Computed values

Q: What does ωB97M-V//ωB97X-D3(BJ) give for gaseous Ru(PMe3) (name: (trimethylphosphine)ruthenium) (remark: spin-contaminated)?
A: The proportion of Ru 5s character in the extra electron's orbital in the optimised anion structure is 78 %, the proportion of Ru 4d character in the extra electron's orbital in the optimised anion structure is 9 %, the contribution from outside the free atoms' occupied shells to the extra electron's orbital in the optimised anion is 11 % and the excess-electron orbital RMS radius (optimised anion) is 2.8 angstrom.

Q: What does ωB97M-V//ωB97X-D3(BJ) give for gaseous RuF (name: ruthenium monofluoride)?
A: The proportion of Ru 5s character in the extra electron's orbital in the optimised anion structure is 70 %, the proportion of Ru 4d character in the extra electron's orbital in the optimised anion structure is 7 %, the proportion of F 2p character in the extra electron's orbital in the optimised anion structure is 5 %, the contribution from outside the free atoms' occupied shells to the extra electron's orbital in the optimised anion is 16 % and the excess-electron orbital RMS radius (optimised anion) is 2.1 angstrom.

Q: What does ωB97M-V//ωB97X-D3(BJ) give for gaseous Ru(CO)(N2) (name: carbonyl(dinitrogen)ruthenium)?
A: The proportion of Ru 5s character in the extra electron's orbital in the optimised anion structure is 56 %, the proportion of Ru 4d character in the extra electron's orbital in the optimised anion structure is 41 % and the excess-electron orbital RMS radius (optimised anion) is 2.0 angstrom.

Q: What does ωB97M-V//ωB97X-D3(BJ) give for gaseous Ru(NH2)2 (name: diamidoruthenium) (remark: a structure keeps a stray imaginary mode)?
A: The proportion of Ru 5s character in the extra electron's orbital in the optimised anion structure is 53 %, the proportion of Ru 4d character in the extra electron's orbital in the optimised anion structure is 43 % and the excess-electron orbital RMS radius (optimised anion) is 1.9 angstrom.

Task: estimate the ωB97M-V//ωB97X-D3(BJ) result for gaseous RuI (name: ruthenium monoiodide).
Answer: proportion of Ru 5s character in the extra electron's orbital in the optimised anion structure 68 %, proportion of I 5p character in the extra electron's orbital in the optimised anion structure 13 %, contribution from outside the free atoms' occupied shells to the extra electron's orbital in the optimised anion 13 % and excess-electron orbital RMS radius (optimised anion) 2.4 angstrom